At the r²SCAN level, ZrNi2Zn (Fm-3m) shows a wavelength (dip in reflectance) of 740 nm and a reflectance (dip in reflectance) of 36 %.
According to r²SCAN, Zr$_{13}$Fe$_2$ (No. 2) has a states at the Fermi level of 1.07 per eV per atom.